amorphous HfO2 with 6.7 OH per nm², tris(cyclopentadienyl)lanthanum adsorbed, 1.19 nm² cell; r2SCAN+rVV10 (remark: one patch of a glass that a learned potential made); change in the cell's dipole moment on adsorption (positive if its positive end points outward): -0.51 e Å; zero-point correction to the adsorption energy: 0.03 eV; harmonic entropy of adsorption (250 °C, 1 bar): -206 J/(mol K)
pristine Ru(0001), reaction Ru(EtCp)2 → C14H17Ru* + H* (by C-H scission; Ru(EtCp)2 = bis(ethylcyclopentadienyl)ruthenium) at a full inhibitor layer of chlorotrimethylsilane (bound by SiMe3Cl → SiC3H8Cl* + ½ H2; 2.5 per nm²), less one molecule per cell,, A = 1.57 nm² per cell; r2SCAN+rVV10 (remark: the inhibitors move aside, over an unknown barrier); reacting C-H distance at the transition state: 1.45 Å; reacting H-Ru distance at the transition state: 1.65 Å; reacting C-Ru distance at the transition state: 2.09 Å
SiOCH model surface of methylated a-SiO2 (2.8 Si-CH3/nm², 1.4 OH/nm²), bis(acetylacetonato)dicarbonylruthenium adsorbed on a full inhibitor layer of acetic acid (bound by AcOH + OH* → C2H3O2* + H2O; 0.7 per nm²), A = 1.45 nm² per cell; optB88-vdW//r2SCAN+rVV10 (remark: not checked against measurements; crowded by its periodic images; one patch of a glass that a learned potential made; the slab may have a lower form); molecular adsorption energy (negative if bound): -1.29 eV
clean TiN(100), reaction Mo(MeCp)(CO)2(NO) → O* + C8H7MoNO2* (Mo(MeCp)(CO)2(NO) = dicarbonyl(methylcyclopentadienyl)(nitrosyl)molybdenum) at a full inhibitor layer of aniline (bound by aniline → C6H6N* + ½ H2; 4.5 per nm²), less one molecule per cell,, A = 1.78 nm², P = 10 Pa; transition-state theory on rev-vdW-DF2//r2SCAN+rVV10 (remark: not checked against measurements; from a constrained structure, not a true saddle; its electronic state is in doubt; the top may be a constrained point on the way into the layer; with estimated vibrations); Arrhenius activation energy of the reaction from the adsorbed state (250 °C): 0.72 eV; log10 of the rate constant of the reaction from the adsorbed state in s⁻¹ (250 °C): 5.1
pristine Cu(111), reaction Ta(NtBu)(NMe2)3 → Ta(NtBu)(NMe2)2* + NMe2* (Ta(NtBu)(NMe2)3 = (tert-butylimido)tris(dimethylamido)tantalum), A = 1.48 nm² per cell; RPBE//r2SCAN+rVV10 (remark: not checked against measurements); reaction energy (from the separated reactants to the adsorbed products, with the surface annealed): 1.34 eV
H-passivated Ge(100)-2×1 with each dimer atom bonded to one H, reaction PCl3 → PCl2* + Cl*, A = 1.28 nm², P = 10 Pa; transition-state theory on rev-vdW-DF2//r2SCAN+rVV10 (remark: this method missed its lab check on sticking probabilities; a structure isn't fully relaxed; an approximate top, which may be no true saddle; other bonds change too; the product can fall back, so it assumes a further step that takes 1 s; the saddle may be that of another motion); log10 of the net rate per site in s⁻¹, ignoring competing reactions (150 °C): -12.2; log10 of the net rate per site in s⁻¹, ignoring competing reactions (250 °C): -10.1; log10 of the net rate per site in s⁻¹, ignoring competing reactions (350 °C): -10.2; log10 of the net rate per site in s⁻¹, ignoring competing reactions (450 °C): -10.4
pristine W(110), tetrakis(dimethylamido)hafnium adsorbed on a full inhibitor layer of butanethiol (bound by BuSH → C4H9S* + ½ H2; 6.1 per nm²), less one molecule per cell,, A = 1.48 nm² per cell; r2SCAN+rVV10 (remark: the reference layer relaxed to a lower form); shortest distance from the molecule's N to an inhibitor's H: 2.60 Å; height of the precursor's Hf above the undisturbed layer's top heavy atom: 3.1 Å; net Bader charge of the adsorbed molecule: 0.01 e
Si(100)-(2×1), with one OH and one H on each dimer, and every OH on the same side of the row, tetrakis(ethylmethylamido)hafnium adsorbed, 1.18 nm² cell, gas at 10 Pa; transition-state theory on r2SCAN+rVV10 (remark: not checked against measurements; crowded by its periodic images); log10 of the equilibrium fractional coverage by the intact molecule, ignoring reactions (250 °C): -6.7
amorphous Si3N4 surface with 4.3 NH2 nm⁻² and 4.3 NH nm⁻², reaction [C9H21NO3Si]H* + Hf(NMe2)4 → [C9H21NO3Si]Hf(NMe2)3* + HNMe2 (Hf(NMe2)4 = tetrakis(dimethylamido)hafnium) at a full inhibitor layer of (3-aminopropyl)triethoxysilane (bound by APTES → SiC9H22NO3* + H*; 1.7 per nm²), A = 1.16 nm², P = 10 Pa; transition-state theory on optB88-vdW//r2SCAN+rVV10 (remark: not checked against measurements; an unconfirmed saddle; its edge-sharing tetrahedra may be unusually reactive; one patch of a glass that a learned potential made; the reference layer relaxed to a lower form; the slab has a lower form; with estimated vibrations); Arrhenius activation energy of the reaction from the adsorbed state (250 °C): 0.96 eV; log10 of the rate constant of the reaction from the adsorbed state in s⁻¹ (250 °C): 3.9; log10 of the reverse rate constant in s⁻¹ (250 °C): 9.4; log10 of the reaction probability per collision (250 °C): -9.1
pristine Mo(110), tris(tert-butoxy)(hydroxy)silane adsorbed on a full inhibitor layer of butanethiol (bound by BuSH → C4H9S* + ½ H2; 5.9 per nm²), A = 1.54 nm² per cell; r2SCAN+rVV10; shortest distance from the molecule's H to an inhibitor's C: 2.60 Å; height of the precursor's Si above the undisturbed layer's top heavy atom: 3.1 Å; net Bader charge of the adsorbed molecule: 0.00 e
clean NiAl(110), MoO2Cl2 adsorbed on a full inhibitor layer of butanethiol (bound by BuSH → C4H9S* + ½ H2; 6.5 per nm²), A = 0.92 nm² per cell; transition-state theory on rev-vdW-DF2//r2SCAN+rVV10 (remark: not checked against measurements; with estimated vibrations); log10 of the rate constant of molecular desorption in s⁻¹ (250 °C): 12.5
pristine Pt(111), H2O adsorbed on a full inhibitor layer of trimethoxy(propyl)silane (bound by Si(nPr)(OMe)3 → SiC6H15O3* + ½ H2; 1.8 per nm²), A = 1.67 nm² per cell; transition-state theory on rev-vdW-DF2//r2SCAN+rVV10 (remark: r2SCAN+rVV10 missed its lab check on layers' densities and losses); Arrhenius activation energy of molecular desorption (250 °C): 0.36 eV; log10 of the rate constant of molecular desorption in s⁻¹ (150 °C): 11.4; log10 of the rate constant of molecular desorption in s⁻¹ (250 °C): 12.2; log10 of the rate constant of molecular desorption in s⁻¹ (350 °C): 12.7; log10 of the rate constant of molecular desorption in s⁻¹ (450 °C): 13.1
amorphous Si2N2O (1.7 NH2/nm², 3.4 OH/nm², 3.4 NH/nm²), reaction N-H* + MoCl5 → N-MoCl4* + HCl, A = 1.18 nm², P = 10 Pa; transition-state theory on r2SCAN+rVV10 (remark: this method missed its lab check on sticking probabilities; includes a surface proton's move; its edge-sharing tetrahedra may be unusually reactive; one patch of a glass that a learned potential made; the adsorbed by-product has given its proton to another atom; the slab has a lower form; with estimated vibrations); log10 of the net rate per site in s⁻¹, ignoring competing reactions (150 °C): 3.0; log10 of the net rate per site in s⁻¹, ignoring competing reactions (250 °C): 3.5; log10 of the net rate per site in s⁻¹, ignoring competing reactions (350 °C): 2.7; log10 of the net rate per site in s⁻¹, ignoring competing reactions (450 °C): 2.1